Calculated properties

Compound & System & Functional & Remark & Result \\
\hline
gaseous RuBr2(CO)2 & name: dibromodicarbonylruthenium & PBE0-D3(BJ)//ωB97X-D3(BJ) & not checked against measurements & vertical ionisation energy (VIE) 9.08 eV; vertical electron affinity (VEA) 2.18 eV; AEA 3.17 eV; negative-ion vertical detachment energy 4.32 eV \\
gaseous BS & name: boron monosulfide & B2GP-PLYP-D3(BJ)//ωB97X-D3(BJ) & not checked against measurements & vertical ionisation energy (VIE) 11.29 eV; adiabatic ionization energy 11.10 eV; vertical electron affinity (VEA) 2.09 eV; negative-ion vertical detachment energy 2.29 eV \\
gaseous In(NMe2)3 & name: tris(dimethylamido)indium & ωB97M-V//ωB97X-D3(BJ) & not checked against measurements & vertical ionisation energy (VIE) 7.54 eV; adiabatic ionization energy 7.05 eV; AEA 0.86 eV; negative-ion vertical detachment energy 1.64 eV \\
gaseous IrCl(CO)3 & name: tricarbonylchloroiridium & PBE0-D3(BJ)//ωB97X-D3(BJ) & not checked against measurements & vertical ionisation energy (VIE) 9.16 eV; adiabatic ionization energy 9.04 eV; vertical electron affinity (VEA) 1.45 eV; AEA 1.70 eV; negative-ion vertical detachment energy 1.92 eV \\
gaseous Co(NO) & name: nitrosylcobalt & B2GP-PLYP-D3(BJ)//ωB97X-D3(BJ) & a ground state's spin is unsure; lacks the spin-orbit correction; a species has a lower electronic state than the one used; not a one-electron transition, so may not be a spectrum's first strong band & vertical ionisation energy (VIE) 7.40 eV \\
gaseous PtCl2(CO) & name: carbonyldichloroplatinum & PBE0-D3(BJ)//ωB97X-D3(BJ) & not checked against measurements & vertical ionisation energy (VIE) 9.82 eV; adiabatic ionization energy 9.71 eV; vertical electron affinity (VEA) 2.48 eV; AEA 3.14 eV; negative-ion vertical detachment energy 3.70 eV \\
gaseous [GaH3]2 & name: gallium trihydride dimer & ωB97M-V//ωB97X-D3(BJ) & - & vertical ionisation energy (VIE) 11.14 eV \\
gaseous GeH2(CF3) & name: dihydrido(trifluoromethyl)germanium & r2SCAN-D4//ωB97X-D3(BJ) & not checked against measurements & vertical ionisation energy (VIE) 9.40 eV; adiabatic ionization energy 8.50 eV; vertical electron affinity (VEA) 1.58 eV; AEA 2.36 eV; negative-ion vertical detachment energy 2.96 eV \\
gaseous Hf(OiPr)3 & name: triisopropoxohafnium & r2SCAN-D4//ωB97X-D3(BJ) & not checked against measurements & vertical ionisation energy (VIE) 6.12 eV; adiabatic ionization energy 5.70 eV; vertical electron affinity (VEA) 0.19 eV; AEA 0.23 eV; negative-ion vertical detachment energy 0.30 eV \\
gaseous SiF2(NiPr2) & name: (diisopropylamido)difluorosilicon & r2SCAN-D4//ωB97X-D3(BJ) & not checked against measurements & vertical ionisation energy (VIE) 7.69 eV; adiabatic ionization energy 6.79 eV; vertical electron affinity (VEA) 0.61 eV; AEA 1.53 eV; negative-ion vertical detachment energy 2.34 eV \\
gaseous TaF3Cl2 & name: dichlorotrifluorotantalum & PBE0-D3(BJ)//ωB97X-D3(BJ) & not checked against measurements & vertical ionisation energy (VIE) 12.29 eV; adiabatic ionization energy 10.78 eV; vertical electron affinity (VEA) 1.17 eV; AEA 1.87 eV; negative-ion vertical detachment energy 2.51 eV \\
gaseous GaH(NH2)2 & name: diamidohydridogallium & CCSD(T)//ωB97X-D3(BJ) & - & vertical ionisation energy (VIE) 9.21 eV \\
gaseous GaMe(NCO) & name: (isocyanato)(methyl)gallium & PBE0-D3(BJ)//ωB97X-D3(BJ) & not checked against measurements & vertical ionisation energy (VIE) 8.00 eV; adiabatic ionization energy 6.93 eV; vertical electron affinity (VEA) 1.35 eV; AEA 1.84 eV; negative-ion vertical detachment energy 2.22 eV \\
gaseous AlCl3 & name: aluminium trichloride & B2GP-PLYP-D3(BJ)//ωB97X-D3(BJ) & - & vertical ionisation energy (VIE) 11.77 eV; adiabatic ionization energy 11.38 eV \\
gaseous Mo(EtCp)(CO) & name: carbonyl(ethylcyclopentadienyl)molybdenum & ωB97M-V//ωB97X-D3(BJ) & - & vertical ionisation energy (VIE) 6.46 eV; adiabatic ionization energy 6.17 eV \\
gaseous ZrF2(OH) & name: difluoro(hydroxo)zirconium & CCSD(T)//ωB97X-D3(BJ) & not checked against measurements & vertical ionisation energy (VIE) 7.60 eV; adiabatic ionization energy 7.37 eV; vertical electron affinity (VEA) 0.78 eV; AEA 0.85 eV; negative-ion vertical detachment energy 1.15 eV \\
gaseous GaH2(OMe) & name: dihydrido(methoxo)gallium & CCSD(T)//ωB97X-D3(BJ) & not checked against measurements & vertical ionisation energy (VIE) 10.36 eV; adiabatic ionization energy 9.57 eV; AEA 0.22 eV; negative-ion vertical detachment energy 1.08 eV \\
gaseous BCl2 & name: boron dichloride & r2SCAN-D4//ωB97X-D3(BJ) & not checked against measurements & vertical ionisation energy (VIE) 8.91 eV; vertical electron affinity (VEA) 0.42 eV; AEA 1.09 eV; negative-ion vertical detachment energy 1.86 eV \\
gaseous GeCl(NMe2) & name: chloro(dimethylamido)germanium & r2SCAN-D4//ωB97X-D3(BJ) & not checked against measurements & vertical ionisation energy (VIE) 8.78 eV; adiabatic ionization energy 8.22 eV; vertical electron affinity (VEA) 0.22 eV; AEA 0.62 eV; negative-ion vertical detachment energy 1.47 eV \\
gaseous Ga(NHMe)3 & name: tris(methylamido)gallium & B2GP-PLYP-D3(BJ)//ωB97X-D3(BJ) & - & vertical ionisation energy (VIE) 8.08 eV \\
gaseous Sr(O2CH)2 & name: bis(formato)strontium & CCSD(T)//ωB97X-D3(BJ) & not checked against measurements & vertical ionisation energy (VIE) 10.65 eV; first adiabatic ionization energy (cation relaxes to a rearranged structure) 9.69 eV; AEA 0.46 eV; negative-ion vertical detachment energy 0.75 eV \\
gaseous CH & name: methylidyne & ωB97M-V//ωB97X-D3(BJ) & not checked against measurements & vertical ionisation energy (VIE) 10.67 eV; vertical electron affinity (VEA) 1.22 eV; negative-ion vertical detachment energy 1.23 eV \\
gaseous Ta(NMe2)4 & name: tetrakis(dimethylamido)tantalum & B2GP-PLYP-D3(BJ)//ωB97X-D3(BJ) & not checked against measurements & vertical ionisation energy (VIE) 4.86 eV; adiabatic ionization energy 4.14 eV \\
gaseous N2H2 & name: diazene & PBE0-D3(BJ)//ωB97X-D3(BJ) & - & vertical ionisation energy (VIE) 10.13 eV; adiabatic ionization energy 9.40 eV \\